First-principles data

We ran GGA-PBE on orthorhombic InAl<sub>2</sub>As<sub>3</sub> (space group Imm2) and found that its theoretical largest gap near E<sub>F</sub> is 0.884 eV and its theoretical HOMO-LUMO energy gap ΔE<sub>HL</sub> is 0.884 eV.